Calculated properties

Compound & Space group & Case & Method & N(E) within ~0.2 eV of EF [states/eV per atom] \\
\hline
rock-salt ZrN & Fm-3m & (001) surface, 9.1 Å film & PBEsol & 0.412 \\